DFT results

| Compound | Symmetry | Case | Method | Ionisation energy [eV] |
|---|---|---|---|---|
| gamma-In2S3 | P-3m1 | (0001) surface | r2SCAN+rVV10 | 7.13 |